First-principles data

formula & system & method & remark & result \\
\hline
gaseous BaI & name: barium monoiodide & CCSD(T)//ωB97X-D3(BJ) & not checked against measurements; the neutral has a lower form & first vertical ionization energy 4.97 eV; adiabatic electron affinity 1.20 eV \\
gaseous Ta(OEt)5 & name: pentaethoxotantalum & ωB97M-V//ωB97X-D3(BJ) & not checked against measurements & first vertical ionization energy 9.51 eV; IP_ad 8.05 eV \\
gaseous InH3(NHMe2) & name: (dimethylamine)trihydridoindium & PBE0-D3(BJ)//ωB97X-D3(BJ) & not checked against measurements & first vertical ionization energy 9.29 eV; adiabatic ionisation energy (cation relaxes to weakly associated fragments) 7.29 eV \\
gaseous CoCl2Br & name: bromodichlorocobalt & B2GP-PLYP-D3(BJ)//ωB97X-D3(BJ) & not checked against measurements & first vertical ionization energy 10.85 eV; IE_ad (rearranged cation structure) 10.26 eV; adiabatic electron affinity 4.51 eV \\
gaseous Ga(acac)2 & name: bis(acetylacetonato)gallium & ωB97M-V//ωB97X-D3(BJ) & not checked against measurements & first vertical ionization energy 4.86 eV; IP_ad 4.48 eV; vertical first electron affinity 0.61 eV; EA (adiabatic, to the rearranged anion) 1.96 eV; vertical detachment energy of the isomerized anion 3.78 eV \\
gaseous Ni(CO)2(NCMe) & name: (acetonitrile)dicarbonylnickel & B2GP-PLYP-D3(BJ)//ωB97X-D3(BJ) & not checked against measurements; the double hybrid and the other functionals disagree & first vertical ionization energy 8.55 eV; IP_ad 8.19 eV \\
gaseous ZnMe(OPh) & name: methyl(phenoxo)zinc & ωB97M-V//ωB97X-D3(BJ) & not checked against measurements & first vertical ionization energy 7.84 eV; IP_ad 7.55 eV; adiabatic electron affinity 0.24 eV; vertical electron detachment energy of the anion 1.45 eV \\
gaseous Mo(CO)4(PMe3) & name: tetracarbonyl(trimethylphosphine)molybdenum & r²SCAN-D4//ωB97X-D3(BJ) & not checked against measurements & first vertical ionization energy 7.63 eV; IP_ad 7.40 eV; vertical first electron affinity 1.29 eV; adiabatic electron affinity 1.55 eV; vertical electron detachment energy of the anion 1.75 eV \\
gaseous Zr(NEt2)2 & name: bis(diethylamido)zirconium & PBE0-D3(BJ)//ωB97X-D3(BJ) & not checked against measurements; a ground state's spin is unsure; not a one-electron transition, so may not be a spectrum's first strong band & first vertical ionization energy 5.36 eV \\
gaseous HfF4(NMe3) & name: tetrafluoro(trimethylamine)hafnium & B2GP-PLYP-D3(BJ)//ωB97X-D3(BJ) & not checked against measurements & first vertical ionization energy 10.85 eV; adiabatic ionisation energy (cation relaxes to weakly associated fragments) 8.81 eV \\
gaseous Si(CF3)Cl2 & name: dichloro(trifluoromethyl)silicon & PBE0-D3(BJ)//ωB97X-D3(BJ) & not checked against measurements & first vertical ionization energy 9.42 eV; IP_ad 8.28 eV; vertical first electron affinity 1.99 eV; vertical electron detachment energy of the anion 3.66 eV \\
gaseous WCl6 & name: tungsten hexachloride & B2GP-PLYP-D3(BJ)//ωB97X-D3(BJ) & not checked against measurements & first vertical ionization energy 11.09 eV; IP_ad 10.13 eV; vertical first electron affinity 3.72 eV; adiabatic electron affinity 3.96 eV; vertical electron detachment energy of the anion 4.01 eV \\